Calculated properties

- HfV3P2 [I4mm], -1.5% biaxial strain in the (110) plane: HISS computed band gap 0.00 eV
- PbCd4Te2Se3 [Cm]: HSEsol+SOC volume 31.5 Å³/atom
- Hg3ZnS3Te [Pm]: Stillinger-Weber (force field) shear modulus (Hill average) 24.10 GPa, Young's modulus (Hill average) 64.50 GPa, Poisson's ratio (Hill average) 0.338, longitudinal speed of sound in a polycrystal 3.709 km/s, transverse speed of sound in a polycrystal 1.834 km/s, elastic Debye temperature 207.4 K
- LaRu2SiAs [I4mm]: r²SCAN lattice constant a 4.222 Å, lattice constant c 10.21 Å, density 8.105 g/cm³, mean distance to the nearest neighbour 2.564 Å, shortest distance from Si to its first shell of neighbours 2.367 Å, longest distance from Si to its first shell of neighbours 2.367 Å
- RhPdZn2 [P4/mmm]: r²SCAN (remark: doubtful) mean Fermi velocity 8.061 10⁵ m/s
- LiSr2CuO4 [P4/mmm]: r²SCAN volume 13.2 Å³/atom
- ScCu4Cd [F-43m], on the lattice of ScCu4In: HSE lowest optical phonon at the zone centre (negative if imaginary) 102.7 cm⁻¹
- Ba2TiPbO6 [Fm-3m]: MACE-MPA-0 (machine-learned potential) shear modulus (Hill average) 72.59 GPa, Young's modulus (Hill average) 183.8 GPa, elastic constant C11 226.8 GPa, elastic constant C12 83.00 GPa, elastic constant C44 73.04 GPa, Poisson's ratio (Hill average) 0.266
- Tl3SO4F [P-43m]: DSH computed band gap 4.67 eV
- Ge2Pb5C [Pmm2]: LDA volume 25.1 Å³/atom
- AgNi4Zn5 [P4/mmm]: HSE computed band gap 0.00 eV
- Ag2SnPbBr6 [Cm]: GGA-PBEsol mean distance from Sn to its 6 nearest neighbours 2.980 Å, mean distance from Pb to its 6 nearest neighbours 3.028 Å